Simulation summary

Crystal & Functional & Remark & Standard deviation over sites of the occupied Kohn-Sham defect level, charge 0 [eV] \\
\hline
an O vacancy in amorphous In-Si oxide (In:Si = 5:1) & r2SCAN & a learned potential made the glass; probably too shallow; leaves out levels buried in the valence band; some of its traps are shallow in r2SCAN, and may ionise in a larger cell & 0.37 \\